Computed values

r²SCAN+rVV10 gives the reaction EtOH → C2H5O* + H* (by C-H scission; EtOH = ethanol) on clean Cu(111) (0.88 nm² cell) a Bader charge of the reacting Cu atom at the transition state of 0.13 e, a Bader charge of the reacting C atom at the transition state of 0.55 e and a Bader charge of the reacting H atom at the transition state of -0.23 e.